formula; space group; system; method; remark; residual resistivity [μΩ cm]; residual resistivity per defect concentration [μΩ cm per % of sites]
NiAl; Pm-3m, No. 221; carbon atoms inserted at random interstitial positions, defect-to-lattice-site ratio 2.8:100, initial position set by a DFT site search, no thermal displacements, directional average; PBEsol + Kubo-Greenwood; "not checked against measurements; the interstitials may not be on their most stable site; another site could change it twofold or more; many interstitials left their starting site"; 28.5; 10